Within PBEsol+D3, hexagonal Cu3Pb [P-6m2, No. 187] (constrained to the Cu3Ge lattice) is found to have a theoretical E_g of 0.00 eV.

Within MACE-MPA-0+D3(BJ) (machine-learned potential), trigonal TiSnS4 [P3m1, No. 156] is found to have a lowest ω_opt(Γ) (< 0 if imaginary) of 32.36 cm⁻¹.

Within GFN1-xTB (tight binding), hexagonal NbW2MoS8 [P-6m2, No. 187] is found to have a lowest ω_opt(Γ) (< 0 if imaginary) of 13.24 cm⁻¹.

Within LDA, trigonal AuBiS2 [P3m1, No. 156] (remark: doubtful: it includes the strain energy of another functional's geometry) is found to have a heat of formation of -0.02 eV/atom.

Within BLYP, a nanosheet of BiTeI (biaxially strained in plane by +1%) is found to have an elastic strain energy of 1.311 meV/atom and a mean in-plane stress (σ_xx + σ_yy)/2 (negative in compression) of 0.313 N/m.

Within PBE, monoclinic HfRu2IrO8 [C2/m, No. 12] is found to have a lattice constant a of 9.274 Å, a b lattice parameter of 6.286 Å, a c of 4.659 Å, a mass per unit volume of 8.571 g cm⁻³, a mean nearest-neighbor separation of 1.987 Å and a conventional unit-cell parameter β of 90.48 °.

Within MACE-MPA-0 (machine-learned potential), La2FeCoO6 [P-1] is found to have a lowest ω_opt(Γ) (< 0 if imaginary) of 75.76 cm⁻¹.

A nanosheet of FeCl2 (constrained to the MgCl2 lattice) was studied in PBE, where its DOS near E_F (about ±0.2 eV) equals 0.947 states/eV per atom, its spin polarization around the Fermi energy equals -100 % and its maximum atom-resolved spin moment equals 3.542 μB.

Ni6GaBi [Pmm2] (+4.5% biaxial strain in the (010) plane, other dimensions held) was studied in PBE (remark: doubtful), where its DOS near E_F (about ±0.2 eV) equals 0.991 states/eV per atom.

In2AlGaO6 [R3] was studied in PBEsol (remark: doubtful), where its directionally averaged hole effective mass (harmonic mean) equals 1.868 m_0.

orthorhombic FeMn2Ti2O8 [Cmce, No. 64] was studied in r2SCAN, where its net magnetization equals 0.31 μ_B/atom.

orthorhombic TiWN [Cmmm, No. 65] was studied in PBE, where its heat of formation equals -0.71 eV/atom.